Calculated properties

Stillinger-Weber (force field) gives HgZn₂SeTe₂ (P3m1, No. 156) (+3% biaxial strain in the (10-10) plane) a volume per atom of 29 A^3/atom.